Calculated properties

Q: What does DFT (PBEsol) give for the (110) face of B2 SmTl (5.5 Å film) (remark: doubtful: the cells may differ in a second way, such as a distortion that only some of them made, so their differences needn't come from the stated change)?
A: The E_vac − EF is 3.04 eV.

Task: estimate the r2SCAN meta-GGA result for the (110) face of RhZnSn (F4̄3m) (10.7 Å film).
Answer: E_vac − EF 4.43 eV

Q: What does r2SCAN meta-GGA give for the (110) face of MgSc₂Fe (P4/mmm) (8.8 Å film)?
A: The E_vac − EF is 3.70 eV.

Task: estimate the DFT (PBEsol) result for the (010) face of Ta₃V₂Mo₃ (Immm) (6.7 Å film).
Answer: E_vac − EF 4.83 eV

Q: What does r2SCAN meta-GGA give for the (110) face of Mn₂CoAl (P4mm) (4.0 Å film)?
A: The E_vac − EF is 4.40 eV.

Task: estimate the r2SCAN meta-GGA result for the (11-20) surface of BaAu3Si (R3m) (10.1 Å film) (remark: doubtful: the cells may differ in a second way, such as a distortion that only some of them made, so their differences needn't come from the stated change).
Answer: E_vac − EF 3.90 eV

Q: What does r2SCAN meta-GGA give for the (110) face of VWSn (I4/mmm) (4.5 Å film) (remark: doubtful)?
A: The E_vac − EF is 4.70 eV.

Q: What does DFT (PBEsol) give for the (100) surface of PrSF (P4/nmm) (3.9 Å film)?
A: The E_vac − EF is 4.67 eV.